Computed values

We ran r²SCAN on the (100) 180° DW in polar Pca21-phase ZrO2 (with the tetragonal pattern kept and the polar layers in register, strained across the polar axis by 0% along a and -3% along b) (remark: not checked against measurements) and found that its γ_DW is 277.7 mJ/m², its E_b for whole-wall migration by one step, oxygen staying within its cation tetrahedron is 69.6 mJ/m² and its polarization step across the wall, oxygen staying in its cation tetrahedron is 116.6 μC cm⁻². When the (010) 180° DW in polar Pca21-phase HfO2 (with the tetragonal pattern reversed and the polar layers shifted by half a cell, strained across the polar axis by 0% along a and -1.5% along b) is calculated with r²SCAN+rVV10 (remark: not checked against measurements; the cell's two walls differ), the γ_DW is 298.1 mJ/m², the E_b for whole-wall migration by one step, oxygen staying within its cation tetrahedron is 612.8 mJ/m² and the lattice depinning field of a rigid domain wall at 0 K for the path keeping oxygen in its cation tetrahedron is 49 MV/cm.